Calculated properties

rhombohedral NaBiSe2 in R-3m, rhombohedral | HSE06 | computed least direct gap: 1.83 eV | computed band gap with spin-orbit coupling: 1.08 eV
monoclinic Cs2NiTe2 in C2, monoclinic | HSE06 | computed least direct gap: 1.74 eV
tetragonal NbBO4 in I41/a, tetragonal | HSE06 | computed least direct gap: 4.11 eV
LiBe2InTe4 in I-4 | HSE06 | computed least direct gap: 2.06 eV
cubic Cs2NdIO6 in Fm-3m, cubic | HSE06 (remark: 4f levels left out) | computed least direct gap: 3.87 eV
hexagonal Ni5O4S in P63/mmc, hexagonal | HSE06 | computed least direct gap: 3.27 eV
pyrochlore lanthanum dititanate in Fd-3m, cubic | HSE06 | computed least direct gap: 4.47 eV | computed band gap with spin-orbit coupling: 4.45 eV | density: 5.75 g/cm³ | energy above competing phases: 60 meV/atom [experiment: La2Ti2O7 (P21): optical gap 4.0 eV, density 5.6 g/cm³; La2Ti2O7 (monoclinic perovskite, P21): band gap 3.8 eV]
KMo2O4 in P1 | HSE06 | computed least direct gap: 0.99 eV | density: 5.20 g/cm³ | energy above competing phases: -11 meV/atom
triclinic GaSe3 in P-1, triclinic | HSE06 | computed least direct gap: 2.71 eV | density: 4.05 g/cm³ | energy above competing phases: 21 meV/atom
monoclinic Bi2Ge4Se5S2 in Cm, monoclinic | HSE06 | computed least direct gap: 0.76 eV
monoclinic Zn2InOF5 in P21, monoclinic | HSE06 | computed least direct gap: 3.42 eV
orthorhombic Ga2AlAs3 in Imm2, orthorhombic | HSEsol | computed least direct gap: 1.88 eV | density: 4.84 g/cm³
tetragonal Ca2Ge7O16 in P-4b2, tetragonal | HSE06 | computed least direct gap: 5.11 eV | computed band gap with spin-orbit coupling: 5.08 eV | density: 4.65 g/cm³ | energy above competing phases: -15 meV/atom [experiment: optical gap 5.5 eV (powder, diffuse reflectance)]
monoclinic TlAg2Ga3Al4Se12 in P21, monoclinic | HSE06 | computed least direct gap: 3.00 eV
monoclinic KV4O10F in Cm, monoclinic | HSE06 | computed least direct gap: 2.88 eV
Sn4GePI in Fdd2 | r²SCANh | computed least direct gap: 1.10 eV | density: 5.55 g/cm³ | energy above competing phases: 104 meV/atom